First-principles data

Q: What does r²SCAN+D3(BJ) give for a neutral W vacancy (V_W) (next to 5 S and 1 Se) in a sheet of MoS₅SeW₂ (27-atom cell) (remark: doubtful)?
A: The electron affinity is 5.6 eV.